First-principles data

Calculations on the (001) surface plane of CuCo (P2/m) (18.2 Å thick film) with MACE-MPA-0 (machine-learned potential) yield a surface energy of 1.60 J/m².
With DFT-LDA, we obtain for the (11-20) surface of Hg2Zn2Se2TeS (R3m) (8.6 Å film) (remark: doubtful: it includes the strain energy of another functional's geometry) a surface energy of 0.24 J/m².
Calculations on the (11-20) surface of InGaTe2 (R-3m) (8.5 Å film) with r²SCAN yield a surface energy of 0.18 J/m².
Calculations on the (11$\bar{2}$0) surface plane of Al$_{2}$GaIn$_{2}$P$_{5}$ (R3m) (4.0 Å thick film) with r²SCAN+SOC (remark: doubtful: it includes the strain energy of another functional's geometry) yield a surface energy of 0.66 J/m².
With CHGNet 0.3.0 (machine-learned potential), we obtain for the (010) surface of ZnTiMoO6 (Cm) (3.7 Å film) a surface energy of 0.31 J/m².
Calculations on the (010) surface plane of W$_{2}$GeSi$_{3}$ (Amm2) (9.2 Å thick film) with PET-OMat-S (machine-learned potential) yield a surface energy of 1.85 J/m².
Calculations on the (001) surface plane of Cu$_{3}$PdAs$_{2}$ (P$\bar{4}$m2) (5.9 Å thick film) with DFT-LDA yield a surface energy of 1.00 J/m².
With MEAM (force field), we obtain for the (001) surface plane of face-centered cubic cobalt (8.8 Å thick film) a surface energy of 2.11 J/m². In the lab, Co (Fm-3m) shows a mean surface energy of 1.95 J/m² (solid-vapour, near melting point).